First-principles data

Within r²SCAN+rVV10, Cs5GeAs3 in Pnma (for T = 300 K) is found to have a lattice contribution to the thermal conductivity along a within one grain of size 100 nm of 0.27 W/mK, a lattice thermal conductivity κ_L of an individual 100 nm crystallite along the b axis of 0.34 W/mK and a c-axis κ_ph within one 100 nm crystallite of 0.24 W/mK.

Within r²SCAN+rVV10, Ba4SbAsO in I4mm (for T = 300 K) is found to have a lattice contribution to the thermal conductivity along a within one grain of size 100 nm of 0.77 W/mK, a lattice thermal conductivity κ_L of an individual 100 nm crystallite along the b axis of 0.77 W/mK and a c-axis κ_ph within one 100 nm crystallite of 0.44 W/mK.

Within r2SCAN meta-GGA, In6ReO12 in R-3 (at 300 K) is found to have a lattice contribution to the thermal conductivity along a within one grain of size 100 nm of 1.6 W/mK, a lattice thermal conductivity κ_L of an individual 100 nm crystallite along the b axis of 1.6 W/mK and a c-axis κ_ph within one 100 nm crystallite of 2.2 W/mK.

MgHgSi2P4 in I-4 (for T = 300 K) was studied in r2SCAN meta-GGA, where its lattice contribution to the thermal conductivity along a within one grain of size 100 nm equals 3.6 W/mK, its lattice thermal conductivity κ_L of an individual 100 nm crystallite along the b axis equals 3.6 W/mK and its c-axis κ_ph within one 100 nm crystallite equals 2.9 W/mK.

Ag2ScAlO4 in P-3m1 (for T = 600 K) was studied in r2SCAN meta-GGA, where its lattice contribution to the thermal conductivity along a within one grain of size 100 nm equals 7.2 W/mK, its lattice thermal conductivity κ_L of an individual 100 nm crystallite along the b axis equals 7.2 W/mK and its c-axis κ_ph within one 100 nm crystallite equals 6.2 W/mK.

PbBiO(PO4) in P-1 (at 300 K) was studied in r2SCAN meta-GGA, where its lattice contribution to the thermal conductivity along a within one grain of size 100 nm equals 1.0 W/mK, its lattice thermal conductivity κ_L of an individual 100 nm crystallite along the b axis equals 1.1 W/mK and its c-axis κ_ph within one 100 nm crystallite equals 1.3 W/mK.

SrFeRuO6 in P312 (for T = 300 K) was studied in r²SCAN+U, where its lattice contribution to the thermal conductivity along a within one grain of size 100 nm equals 6.6 W/mK, its lattice thermal conductivity κ_L of an individual 100 nm crystallite along the b axis equals 6.6 W/mK and its c-axis κ_ph within one 100 nm crystallite equals 3.0 W/mK.

ErTaO4 in C2/c (at 600 K) was studied in r2SCAN meta-GGA, where its lattice contribution to the thermal conductivity along a within one grain of size 100 nm equals 3.2 W/mK, its lattice thermal conductivity κ_L of an individual 100 nm crystallite along the b axis equals 2.1 W/mK and its c-axis κ_ph within one 100 nm crystallite equals 3.1 W/mK.

Within r2SCAN meta-GGA, MgSiO3 in Pbcn (at 600 K) is found to have a lattice contribution to the thermal conductivity along a within one grain of size 100 nm of 2.1 W/mK, a lattice thermal conductivity κ_L of an individual 100 nm crystallite along the b axis of 2.1 W/mK and a c-axis κ_ph within one 100 nm crystallite of 4.7 W/mK.

Within r²SCAN+U, Cs2CoSiO4 in Cmc2_1 (for T = 300 K) is found to have a lattice contribution to the thermal conductivity along a within one grain of size 100 nm of 1.6 W/mK, a lattice thermal conductivity κ_L of an individual 100 nm crystallite along the b axis of 0.59 W/mK and a c-axis κ_ph within one 100 nm crystallite of 1.0 W/mK.

LiHgPS4 in I-4 (for T = 300 K) was studied in r2SCAN meta-GGA, where its lattice contribution to the thermal conductivity along a within one grain of size 100 nm equals 0.55 W/mK, its lattice thermal conductivity κ_L of an individual 100 nm crystallite along the b axis equals 0.55 W/mK and its c-axis κ_ph within one 100 nm crystallite equals 0.64 W/mK.

Within r2SCAN meta-GGA, CaTaO2N in Pmc21 (at 600 K) is found to have a lattice contribution to the thermal conductivity along a within one grain of size 100 nm of 2.2 W/mK, a lattice thermal conductivity κ_L of an individual 100 nm crystallite along the b axis of 1.9 W/mK and a c-axis κ_ph within one 100 nm crystallite of 2.7 W/mK.